First-principles data

Compound  System  Functional  Remark  Largest H–Ge–O bond angle [degrees]
gaseous GeH3(OH)⁻  doublet, anion of: hydroxygermane  ωB97X-D3(BJ)  the ion is at best metastable  155
gaseous GeH3(OH)⁺  doublet, cation of: hydroxygermane  ωB97X-D3(BJ)  -  112